DFT results

Compound  Theory  Al-Cl distance in the transition state (breaking bond) [Å]  Magnitude of the transition state's imaginary frequency (rigid slab) [cm-1]  Net Bader charge on the adsorbate in the transition state [e]  Zero-point correction to the forward barrier [eV]
the reaction Al(MeCp)Cl2* → Al(MeCp)Cl* + Cl* on Al-terminated D023-ZrAl3(110)  rev-vdW-DF2  3.22  40  -1.47  -0.01